DFT results

ReSTe in Cm by r2SCAN+rVV10 → mean Re-site bond distance (CN = 6) 2.558 angstrom